DFT results

The band of the O-H stretch of weakly hydrogen-bonded OH bonded to Si (the higher in wavenumber of 2 such; 2 modes per cell) at the reacting site before the step O-H* + SiMe3(NEt2) → O-SiMe2(NEt2)* + CH4 on α-cristobalite SiO2(101) surface with 4.9 single silanol groups per nm² (1.6 nm² supercell) was studied in rev-vdW-DF2 (remark: such values missed their lab check in r2SCAN+rVV10), where its harmonic freq. (intensity-weighted avg.) equals 3622 cm^-1.